First-principles data

BaZrAl4Ge4 [P2/m]
functional: vdW-DF-C09
energy of formation: -0.30 eV per atom

t-HfO2
functional: PBE+rVV10L
remark: doubtful: it includes the strain energy of another functional's geometry
energy of formation: -3.58 eV per atom
lab value: HfO2 (phase not stated): formation enthalpy = -273.6 kcal/mol (298.15 K, combustion calorimetry)

SiC [C2/m]
functional: PBEsol
energy of formation: 0.21 eV per atom
lab value: SiC (phase not stated): formation enthalpy = -65.3 kJ/mol (298 K)

C40 MoSi2
functional: PET-MAD-S 1.6 (machine-learned potential)
energy of formation: -0.43 eV per atom
lab value: MoSi2 (tetragonal, I4/mmm): formation enthalpy = -131.9 kJ/mol, or -0.4557 eV/atom

chalcopyrite AgGaTe2
functional: PBE+D3
energy of formation: -0.27 eV per atom
lab value: formation enthalpy = -140.2 kJ/mol, or -0.3633 eV/atom

SrZn3Cu2 [P6/mmm]
functional: PW91
remark: doubtful: it includes the strain energy of another functional's geometry
energy of formation: -0.18 eV per atom

B2 NiAl [Pm-3m]
functional: PBEsol
energy of formation: -0.67 eV per atom
lab value: formation enthalpy = -117.6 kJ/mol (298 K)

BeSnAs2 [R3m]
functional: PBE
energy of formation: -0.11 eV per atom

YScAlN3 [P3m1]
functional: r²SCAN
remark: doubtful: it includes the strain energy of another functional's geometry
energy of formation: -1.73 eV per atom

YInN2 [P4/mmm]
functional: PBE
energy of formation: -0.68 eV per atom

Sn3SiO8 [C2/m]
functional: PBEsol
energy of formation: -1.97 eV per atom

TaNbBi2 [Pc]
functional: r²SCAN
remark: doubtful: it includes the strain energy of another functional's geometry
energy of formation: 0.41 eV per atom

Co2Ir2C [P4/mmm]
functional: LDA
remark: doubtful
energy of formation: 0.39 eV per atom

InScO3 [R3c]
functional: MACE-MPA-0 (machine-learned potential)
energy of formation: -2.68 eV per atom

CrMoO6 [Pm]
functional: r2SCAN+rVV10
energy of formation: -1.83 eV per atom

thortveitite-type Sc2Ge2O7 [C2/m]
functional: PBE
energy of formation: -2.52 eV per atom